crystal; system; functional; remark; result
product state of O-H* + Ru(C6H6)(chd) → O-Ru(C6H6)(chd·H)* on a-Al2O3 at 7.2 OH nm⁻²; reaction Ru(C6H6)(chd·H)* + H2 → RuH(C6H6)* + chd·H2, 1.11 nm² surface unit cell, gas-phase pressure of 10 Pa; transition-state theory on ωB97M-V//r2SCAN+rVV10; "not checked against measurements; a higher saddle may lie on the way; a lower path may exist; one patch of a glass that a learned potential made; the slab has a lower form"; log10 of the rate constant from the adsorbed state in s⁻¹ at 250 °C 2.8
TiN(111), with a full layer of O in the places of the next N, and H on one O in three; reaction Mo(C6H6)2 → Mo(C6H6)* + C6H6, 0.93 nm² cell, gas at 10 Pa; transition-state theory on optB88-vdW//r2SCAN+rVV10; "not checked against measurements; a structure isn't fully relaxed"; "−k_B d ln k_des/d(1/T) of the gaseous product at 250 °C 0.45 eV; log10 k in s⁻¹ for the product desorption step at 250 °C 11.5"
Si(100)-(2×1) with one Si–OH and one Si–H per dimer and all Si–OH sites along the same edge of the row; "reaction O-[C3H9Si]* + HfCl4 → O-HfCl3* + [C3H9Si]Cl at a full inhibitor layer of (dimethylamino)trimethylsilane (bound by SiMe3(NMe2) + H* → SiC3H9* + C2H7N; 3.4 per nm²), less one molecule per cell,, 1.18 nm² surface unit cell, gas-phase pressure of 10 Pa"; transition-state theory on ωB97M-V//r2SCAN+rVV10; "not checked against measurements; with estimated vibrations"; log10 of the rate constant from the adsorbed state in s⁻¹ at 250 °C -8.1
α-cristobalite SiO2(101) with 4.9 single silanols per nm²; "reaction O-H* + Ru(tmm)(CO)3 → O-Ru(CO)3(tmm·H)* (Ru(tmm)(CO)3 = tricarbonyl(trimethylenemethane)ruthenium) at a full inhibitor layer of (dimethylamino)trimethylsilane (bound by SiMe3(NMe2) + H* → SiC3H9* + C2H7N; 2.5 per nm²), 1.63 nm² cell"; r2SCAN+rVV10; not checked against measurements; reaction energy to the adsorbed products, relative to the separated reactants 0.80 eV
Ru (0001), bare; "reaction [C2H3O2]* + Ru(acac)2(CO)2 → [C2H3O2]Ru(acac)2(CO)* + CO (Ru(acac)2(CO)2 = bis(acetylacetonato)dicarbonylruthenium) at a full inhibitor layer of acetic acid (bound by AcOH → C2H3O2* + ½ H2; 7.6 per nm²), simulation cell cross-section 1.57 nm²"; r2SCAN+rVV10; not checked against measurements; "reaction energy to the adsorbed products, relative to the separated reactants 1.16 eV; reaction energy to the fully separated products, referenced to the separated reactants 1.42 eV"
bare Pt(111); reaction Ru(acac)2(CO)2 → Ru(acac)(CO)2* + acac* (Ru(acac)2(CO)2 = bis(acetylacetonato)dicarbonylruthenium), 1.67 nm² cell, gas at 10 Pa; transition-state theory on rev-vdW-DF2//r2SCAN+rVV10; "this method missed its lab check on sticking probabilities; a higher saddle may lie on the way; its electronic state is in doubt; the adsorbed molecule has a nearly broken bond; the saddle may be that of another motion; with estimated vibrations"; log10 of the rate constant from the adsorbed state in s⁻¹ at 250 °C 5.2
GaN(0001), with OH on three in four of the top Ga atoms and H2O on the rest; MoCl5 adsorbed, 1.05 nm² cell, gas at 10 Pa; transition-state theory on rev-vdW-DF2//r2SCAN+rVV10; "not checked against measurements; a lower, reacted state exists; includes a surface proton's move; the polar slab has an unscreened field; the slab has a lower form"; log10 of the equilibrium site occupancy (fraction of sites) by the intact molecule at 250 °C, neglecting reactions -0.2
Mo (110), bare; "reaction MoO2Cl2 → MoO2Cl2* (between the inhibitors) at a full inhibitor layer of 1-octanethiol (bound by OctSH → C8H17S* + ½ H2; 5.9 per nm²), less one molecule per cell,, simulation cell cross-section 1.54 nm²"; rev-vdW-DF2//r2SCAN+rVV10; "not checked against measurements; the reference layer relaxed to a lower form"; reaction energy to the adsorbed products, relative to the separated reactants -2.76 eV
amorphous HfO2 with 6.7 OH per nm²; "reaction O-H* + ZrCp(NMe2)3 → O-Zr(C5H5)(NMe2)2* + HNMe2 (ZrCp(NMe2)3 = (cyclopentadienyl)tris(dimethylamido)zirconium) at a full inhibitor layer of aniline (bound by aniline + OH* → C6H6N* + H2O; 4.2 per nm²), 1.19 nm² cell, gas at 10 Pa"; transition-state theory on HSE06-D3(BJ)//r2SCAN+rVV10; "not checked against measurements; a surface atom is drawn up, over an unknown barrier; from a constrained structure, not a true saddle; one patch of a glass that a learned potential made; with estimated vibrations"; "log10 of the net turnover frequency in s⁻¹ at 150 °C, neglecting competing reactions -24.7; log10 of the net turnover frequency in s⁻¹ at 250 °C, neglecting competing reactions -21.0; log10 of the net turnover frequency in s⁻¹ at 350 °C, neglecting competing reactions -18.5"
amorphous Ta2O5 with 4.7 OH per nm², carrying the product of O-H* + MoO2Br2 → O-MoO2Br* + HBr; H2 adsorbed, 1.27 nm² cell; transition-state theory on ωB97M-V//r2SCAN+rVV10; "not checked against measurements; one patch of a glass that a learned potential made; the precursor's own reaction is doubtful; the reference surface relaxed to a lower form; the slab has a lower form"; "k_B T² d ln k_des/dT for molecular desorption at 250 °C 0.03 eV; log10 of the rate constant for non-dissociative desorption in s⁻¹ at 150 °C 12.0; log10 of the rate constant for non-dissociative desorption in s⁻¹ at 250 °C 12.1; log10 of the rate constant for non-dissociative desorption in s⁻¹ at 350 °C 12.2; log10 of the rate constant for non-dissociative desorption in s⁻¹ at 450 °C 12.2"
amorphous WO3 with 4.1 OH per nm² (a model of tungsten's native oxide); "reaction C5H13O3Si* + H2 → C5H14O3Si + H* at a full inhibitor layer of trimethoxy(propyl)silane (bound by Si(nPr)(OMe)3 + H* → SiC5H13O2* + CH4O; 2.0 per nm²), 1.46 nm² cell, gas at 10 Pa"; transition-state theory on ωB97M-V//r2SCAN+rVV10; "r2SCAN+rVV10 missed its lab check on layers' densities and losses; one patch of a glass that a learned potential made; the adsorbed and transition states count from slightly different forms of the surface; the reference surface relaxed to a lower form"; "log10 of the net turnover frequency in s⁻¹ at 150 °C, neglecting competing reactions -24.4; log10 of the net turnover frequency in s⁻¹ at 250 °C, neglecting competing reactions -19.2; log10 of the net turnover frequency in s⁻¹ at 350 °C, neglecting competing reactions -15.8; log10 of the net turnover frequency in s⁻¹ at 450 °C, neglecting competing reactions -13.2"
clean NiSi(010) (Pnma setting, b the shortest axis); "reaction Hf(NMe2)4 → C8H23HfN4* + H* (by C-H scission; Hf(NMe2)4 = tetrakis(dimethylamido)hafnium) at a full inhibitor layer of butanethiol (bound by BuSH → C4H9S* + H*; 4.4 per nm²), simulation cell cross-section 1.13 nm²"; r2SCAN+rVV10; the slab has a lower form; "Bader charge of the reacting Si atom at the transition state 1.09 e; Bader charge of the reacting C atom at the transition state 0.49 e; Bader charge of the reacting H atom at the transition state -0.16 e"
Cu (100), bare; "bis(ethylcyclopentadienyl)ruthenium adsorbed on a full inhibitor layer of aniline (bound by aniline → C6H6N* + ½ H2; 3.9 per nm²), less one molecule per cell,, 1.01 nm² surface unit cell, gas-phase pressure of 10 Pa"; transition-state theory on rev-vdW-DF2//r2SCAN+rVV10; "not checked against measurements; crowded by its periodic images; with estimated vibrations"; log10 of the equilibrium site occupancy (fraction of sites) by the intact molecule at 250 °C, neglecting reactions -7.6
amorphous MoO3 with 4.1 OH/nm² (model of the native oxide on Mo); "reaction C4H9S* + H2O → BuSH + OH* at a full inhibitor layer of butanethiol (bound by BuSH + OH* → C4H9S* + H2O; 4.1 per nm²), 1.46 nm² surface unit cell, gas-phase pressure of 10 Pa"; transition-state theory on r2SCAN+rVV10; "this method missed its lab check on layers' densities and losses; an upper limit; from a constrained structure, not a true saddle; one patch of a glass that a learned potential made; with estimated vibrations"; "activation energy of the reaction from the adsorbed state, from the local Arrhenius slope at 250 °C 1.53 eV; log10(ν / s⁻¹) of the reaction out of the adsorbed state at 250 °C 14.5; log10 of the rate constant from the adsorbed state in s⁻¹ at 250 °C -0.2; log10 γ (γ = reaction probability per collision) at 250 °C -10.6"
clean (110) surface of NiAl; "reaction Hf(NMe2)4 → C8H23HfN4* + H* (by C-H scission; Hf(NMe2)4 = tetrakis(dimethylamido)hafnium) at a full inhibitor layer of butanethiol (bound by BuSH → C4H9S* + ½ H2; 6.5 per nm²), less one molecule per cell,, simulation cell cross-section 0.92 nm²"; optB88-vdW//r2SCAN+rVV10; "not checked against measurements; a lower path may exist; a surface atom is drawn up, over an unknown barrier; from a constrained structure, not a true saddle; the reference layer relaxed to a lower form"; "apparent barrier (transition state vs. separated reactants) 3.38 eV; activation barrier from the adsorbed state 4.51 eV; change in transition-state energy on inhibition, inhibited minus uninhibited, most favourable site on each surface 4.62 eV"
W (110), bare; "tetrakis(ethylmethylamido)hafnium adsorbed on a full inhibitor layer of butanethiol (bound by BuSH → C4H9S* + ½ H2; 6.1 per nm²), simulation cell cross-section 1.48 nm²"; rev-vdW-DF2//r2SCAN+rVV10; not checked against measurements; energy change on adsorption of the intact molecule (negative if bound) -0.51 eV
distorted cubic TaN(100), bare; "reaction MoO2Cl2 → MoO2Cl* + Cl* at a full inhibitor layer of aniline (bound by aniline → C6H6N* + ½ H2; 3.9 per nm²), simulation cell cross-section 1.54 nm²"; rev-vdW-DF2//r2SCAN+rVV10; "not checked against measurements; a surface atom is drawn up, over an unknown barrier; its electronic state is in doubt; the ideal slab's distortion is peculiar to this cell"; reaction energy to the adsorbed products, relative to the separated reactants -0.70 eV
Rh (111), bare; "reaction Ru(tmm)(CO)3 → C7H5O3Ru* + H* (by C-H scission; Ru(tmm)(CO)3 = tricarbonyl(trimethylenemethane)ruthenium), simulation cell cross-section 0.99 nm²"; rev-vdW-DF2//r2SCAN+rVV10; "r2SCAN+rVV10 missed its lab check on barriers; its electronic state is in doubt; other bonds change too; r2SCAN+rVV10's magnetism here may be an artefact"; "apparent barrier (transition state vs. separated reactants) -2.87 eV; highest barrier measured from an on-path minimum 0.27 eV"
amorphous Si3N4 with 4.3 NH2 and 4.3 NH per 100 Å² of surface; "tricarbonyl(trimethylenemethane)ruthenium adsorbed on a full inhibitor layer of octylphosphonic acid (bound by OctPO3H2 + NH2* → PC8H18O3* + NH3; 4.3 per nm²), less one molecule per cell,, simulation cell cross-section 1.16 nm²"; r2SCAN+rVV10; "not checked against measurements; energies may be too low, as the slab itself rearranged; one patch of a glass that a learned potential made; the reference layer relaxed to a lower form; the slab has a lower form"; energy change on adsorption of the intact molecule (negative if bound) -0.70 eV
bare Co(0001); "bis(ethylcyclopentadienyl)ruthenium adsorbed on a full inhibitor layer of butylphosphonic acid (bound by BuPO3H2 → PC4H10O3* + ½ H2; 5.4 per nm²), 1.47 nm² cell"; transition-state theory on optB88-vdW//r2SCAN+rVV10; "not checked against measurements; with estimated vibrations"; "log10 of the rate constant for non-dissociative desorption in s⁻¹ at 150 °C 11.6; log10 of the rate constant for non-dissociative desorption in s⁻¹ at 250 °C 12.9"
wurtzite CoO(0001) with 5.7 bridging OH per nm² (a model of native cobalt oxide); "reaction [C4H9S]* + MoO2Cl2 → Cl* + [C4H9S]MoO2Cl at a full inhibitor layer of butanethiol (bound by BuSH + OH* → C4H9S* + H2O; 5.7 per nm²), less one molecule per cell,, simulation cell cross-section 1.40 nm²"; HSE06-D3(BJ)//r2SCAN+rVV10; "not checked against measurements; its electronic state is in doubt; other bonds change too"; reaction energy to the adsorbed products, relative to the separated reactants -0.27 eV
MoOF4-reacted AlN(0001) (N-H* → N-MoOF3*, HF byproduct) with an initial termination of NH2 on 3/4 and NH3 on 1/4 of the top Al sites; reaction MoOF3* + H2 → MoHF3(OH)*, 1.00 nm² surface unit cell, gas-phase pressure of 10 Pa; transition-state theory on optB88-vdW//r2SCAN+rVV10; "not checked against measurements; the adsorbed and transition states count from slightly different forms of the surface; the polar slab has an unscreened field; the precursor's own reaction is doubtful; the reference surface relaxed to a lower form; with estimated vibrations"; log10 of the rate constant from the adsorbed state in s⁻¹ at 250 °C -7.4
disordered RuO2 layer on Ru(0001), with 3.8 OH per nm² (a model of ruthenium's native oxide); "reaction O-H* + Ru(EtCp)2 → O-Ru(EtCp)* + EtCpH (Ru(EtCp)2 = bis(ethylcyclopentadienyl)ruthenium) at a full inhibitor layer of acetylacetone (enol) (bound by Hacac + OH* → C5H7O2* + H2O; 2.5 per nm²), less one molecule per cell,, simulation cell cross-section 1.57 nm²"; rev-vdW-DF2//r2SCAN+rVV10; "not checked against measurements; from a constrained structure, not a true saddle; its electronic state is in doubt; one patch of a glass that a learned potential made"; "apparent barrier (transition state vs. separated reactants) 1.24 eV; activation barrier from the adsorbed state 2.35 eV; change in transition-state energy on inhibition, inhibited minus uninhibited, most favourable site on each surface 0.78 eV"